DFT results

## hydroxylated monoclinic ZrO2(-111), with 4.5 bridging OH per nm², carrying the product of Ru(C6H6)(chd) → Ru(C6H6)* + chd, reaction Ru(C6H6)* + H2 → Ru(H2)* + C6H6 (with the co-reactant's H-H bond parted), 1.33 nm² cell
r2SCAN+rVV10 results
remark: not checked against measurements
ΔE_rxn (separated reactants → separated products): 1.43 eV

## clean molybdenum (110) surface, reaction C5H13O2Si* + H2 → C5H14O2Si + H* at a full inhibitor layer of trimethoxy(propyl)silane (bound by Si(nPr)(OMe)3 → SiC5H13O2* + CH2O* + ½ H2; 2.0 per nm²), 1.54 nm² of surface per supercell
optB88-vdW//r2SCAN+rVV10 results
remark: r2SCAN+rVV10 missed its lab check on layers' densities and losses
ΔE, separated reactants → adsorbed products: -0.34 eV
ΔE_rxn (separated reactants → separated products): 1.25 eV
byproduct desorption energy, E_des: 1.59 eV

## clean copper (111) surface, reaction Mn(iPr-amd)2 → C16H33MnN4* + H* (by C-H scission; Mn(iPr-amd)2 = bis(N,N'-diisopropylacetamidinato)manganese), 1.48 nm² of surface per supercell
RPBE//r2SCAN+rVV10 results
remark: not checked against measurements
adsorbed-product state energy with respect to the isolated reactants (with annealing of the surface): 1.79 eV

## pristine TiN(100), reaction C2H5S2* → C2H4 + HS* + S* at a full inhibitor layer of 1,2-ethanedithiol (bound by ethanedithiol → C2H5S2* + ½ H2; 3.4 per nm²), 1.78 nm² of surface per supercell
rev-vdW-DF2//r2SCAN+rVV10 results
remark: r2SCAN+rVV10 missed its lab check on layers' densities and losses; other bonds change too; the products may lie far above their lowest places; the reference surface relaxed to a lower form
ΔE_rxn to the adsorbed products: 0.51 eV